Simulation summary

| Crystal | Space group | Case | Method | Remark | Result |
|---|---|---|---|---|---|
| one Ni atom on suspended single-layer h-BN with a double vacancy | - | - | RPBE on r2SCAN+rVV10 geometries | the same calculation in r2SCAN+rVV10 missed its lab check | maximum binding energy over all sites, relative to the free atom (positive = bound) 6.46 eV; energy at the top of the pass-through barrier, relative to the atom far from the sheet -6.05 eV; energy change from an adatom on the pristine sheet to the most stable site -6.03 eV; energy relative to an adatom on the pristine sheet at the transition state for passing through -5.62 eV |
| one Mo atom on free-standing pristine hexagonal bilayer SiO2 | - | - | rev-vdW-DF2 on r2SCAN+rVV10 geometries | the same calculation in r2SCAN+rVV10 missed its lab check | maximum binding energy over all sites, relative to the free atom (positive = bound) 0.18 eV; energy at the top of the pass-through barrier, relative to the atom far from the sheet 0.97 eV |
| one iron atom on an unsupported 1H-MoTe2 monolayer with a pair of tellurium vacancies stacked directly above one another in the two faces | - | - | RPBE on r2SCAN+rVV10 geometries | the same calculation in r2SCAN+rVV10 missed its lab check | maximum binding energy over all sites, relative to the free atom (positive = bound) 3.06 eV; energy at the top of the pass-through barrier, relative to the atom far from the sheet -2.31 eV; energy change from an adatom on the pristine sheet to the most stable site -2.07 eV; energy relative to an adatom on the pristine sheet at the transition state for passing through -1.33 eV |
| single Zr atom on free-standing monolayer 1H-MoS2 with a V_MoS6 vacancy complex (one Mo and its six S neighbours missing) | - | - | HSE06+rVV10 on r2SCAN+rVV10 geometries | the same calculation in r2SCAN+rVV10 missed its lab check; the empty opening is metastable | maximum binding energy over all sites, relative to the free atom (positive = bound) 8.59 eV; energy change from an adatom on the pristine sheet to the most stable site -5.46 eV |
| one aluminum atom on free-standing graphene with a double vacancy whose 4 edge atoms are replaced by oxygen | - | - | HSE06+rVV10 on r2SCAN+rVV10 geometries | the same calculation in r2SCAN+rVV10 missed its lab check | maximum binding energy over all sites, relative to the free atom (positive = bound) 1.66 eV; energy at the top of the pass-through barrier, relative to the atom far from the sheet -0.11 eV; energy change from an adatom on the pristine sheet to the most stable site -0.53 eV; energy relative to an adatom on the pristine sheet at the transition state for passing through 1.03 eV |
| one Ag atom on free-standing monolayer 1H-MoS2 with one Mo vacancy | - | - | r2SCAN+rVV10 | this method missed its lab check | maximum binding energy over all sites, relative to the free atom (positive = bound) 3.72 eV; energy at the top of the pass-through barrier, relative to the atom far from the sheet -3.69 eV; energy change on moving one Ag atom from the bulk to its most stable site -0.56 eV; ETS for penetration vs. bulk Ag -0.53 eV; energy change from an adatom on the pristine sheet to the most stable site -2.86 eV; energy relative to an adatom on the pristine sheet at the transition state for passing through -2.82 eV |
| Cu | Fm-3m | Al-Cl complex formed by replacing two Cu atoms with one Al and one Cl, supercell of 108 sites, pair distance 3.77 Å, ideal sites 3.57 Å apart, 4 shared host neighbours | PBEsol on rescaled r2SCAN geometries | the same calculation in r2SCAN missed its lab check on indium's pairs in Cu and Ag | pair binding energy (positive when binding is favorable) -0.003 eV |
| one Na atom on suspended single-layer h-BN with a double vacancy | - | - | RPBE on r2SCAN+rVV10 geometries | the same calculation in r2SCAN+rVV10 missed its lab check | maximum binding energy over all sites, relative to the free atom (positive = bound) 3.28 eV; energy at the top of the pass-through barrier, relative to the atom far from the sheet -1.12 eV; energy change from an adatom on the pristine sheet to the most stable site -3.30 eV; energy relative to an adatom on the pristine sheet at the transition state for passing through -1.14 eV |